Formula, Symmetry, System, Functional, Remark, Result
HfO2, Pca21, "In on Hf's site, charge 0, spin 1/2, about C1 symmetry, nucleus: O with 3 Hf at 2.10 to 2.22 Å and 1 O at 2.32 Å, 2.32 Å from the atom with the most spin", r²SCAN on HSE06 geometries, "a lower, rearranged state exists; the electron may be partly the host's own", electric quadrupole interaction constant eQV_zz/h of O-17 -5.41 MHz; net unpaired spin inside the atomic Voronoi polyhedron 0.390 electrons
α-cristobalite SiO2(101) with 4.9 single silanols per nm², -, "C atom (in C10H26MoN3O; bonded to 3 H and N; one of 2 alike) of the adsorbed product of the step O-Mo(NtBu)2(NMe2)* + H2O → O-Mo(NtBu)(NHtBu)(NMe2)(OH)* (earlier: Mo(NtBu)2(NMe2)2 binds at O-H and loses NMe2 as HNMe2), coverage 0.61 per nm²", PBEsol ΔSCF on r²SCAN+rVV10 geometries, not checked against measurements; the product may have lower forms, shift in C 1s binding energy relative to C bonded to 3 H and N in the gas-phase Mo(NtBu)2(NMe2)2 molecule 0.37 eV